compound  symmetry  system  method  energy of formation [eV]
TaNb2VO8  Cmm2  neutral v_O center (site 2 of 4), vs. pure elements, 24 atoms/cell  r2SCAN  6.76
MgZn2-type Re2Zr  -  neutral N_i center, supercell size: 36 atoms, chemical potential limit: Re-rich  r2SCAN  0.31
hexagonal CrSi2  -  neutral V_Cr center, supercell size: 27 atoms, chemical potential limit: Cr-rich  SevenNet-l3i5+D3(BJ) (machine-learned potential)  2.31
FePd  P63/mmc  neutral Fe vacancy, 36-atom cell, Fe-rich  PET-OMat-S (machine-learned potential)  1.18